Computed values

HSE06+D3 predicts that InAlSe3 (indium aluminum selenide) in Cmc21, no. 36 (+3% biaxial strain in the (010) plane) has a calculated smallest valence-to-conduction band gap at the same k-point of 1.790 eV, a strain energy per atom of 15.38 meV per atom and an average in-plane stress (σ_xx + σ_yy)/2 (tensile > 0) of 3.139 GPa.